Relaxed structures from a DFT study of the reaction NH3* → NH2* + H* on Al/Ni-terminated NiAl(110) precovered with 6.4 NH per nm²

They can include metastable forms and reference structures, such as a clean host or a free molecule. Learned potentials proposed many of the starting structures, and made any amorphous part.

A slab (Al32H6N6Ni32), relaxed in rev-vdW-DF2 with the first 32 atoms held:
76
Lattice="9.9787 0 0 -3.3262 9.408 0 0 0 22.5" pbc="T T F"
Ni 0 0 6
Al 2.495 0 6
Ni 4.989 0 6
Al 7.484 0 6
Al -0.832 2.352 6
Ni 1.663 2.352 6
Al 4.158 2.352 6
Ni 6.652 2.352 6
Ni -1.663 4.704 6
Al 0.832 4.704 6
Ni 3.326 4.704 6
Al 5.821 4.704 6
Al -2.495 7.056 6
Ni 0 7.056 6
Al 2.495 7.056 6
Ni 4.989 7.056 6
Al 0.832 1.176 8.037
Ni 3.326 1.176 8.037
Al 5.821 1.176 8.037
Ni 8.316 1.176 8.037
Ni 0 3.528 8.037
Al 2.495 3.528 8.037
Ni 4.989 3.528 8.037
Al 7.484 3.528 8.037
Al -0.832 5.88 8.037
Ni 1.663 5.88 8.037
Al 4.158 5.88 8.037
Ni 6.653 5.88 8.037
Ni -1.663 8.232 8.037
Al 0.832 8.232 8.037
Ni 3.326 8.232 8.037
Al 5.821 8.232 8.037
Al 4.168 2.349 10.014
Al -0.835 2.367 10.002
Al 0.812 4.708 9.974
Al 5.812 4.709 10.05
Al 2.476 7.061 10.033
Al 7.476 7.063 10.043
Al -0.83 9.406 10.013
Ni 0.053 0.014 10.091
Al 7.473 0.014 10.058
Ni 1.63 2.367 10.075
Ni 6.684 2.359 10.138
Ni 3.322 4.646 10.057
Ni 8.273 4.74 10.105
Ni 0.006 7.03 10.104
Ni 4.972 7.083 10.113
Ni 4.951 0.024 10.159
Ni -0.028 3.605 11.839
Ni 3.348 1.165 11.873
Ni 8.305 1.319 11.913
Ni 4.823 3.599 11.935
Ni 1.613 5.783 11.878
Ni -1.718 8.306 11.899
Ni 6.504 5.997 11.965
Ni 3.411 8.105 11.957
Al 4.085 5.853 12.158
Al 5.804 8.273 12.224
Al 2.409 3.582 12.29
Al 0.892 8.241 12.338
Al 5.814 1.133 12.358
Al 0.812 1.251 12.356
Al 7.414 3.552 12.429
Al -0.81 5.886 12.489
N 9.403 0.386 13.29
N 2.257 2.002 13.296
N 5.953 2.728 13.287
N 7.664 5.167 13.32
N -0.539 7.559 13.284
N 2.305 8.962 13.334
H 9.16 0.54 14.273
H 2.534 1.836 14.267
H 5.712 2.882 14.27
H 7.404 5.337 14.295
H -0.788 7.788 14.251
H 2.502 8.779 14.321
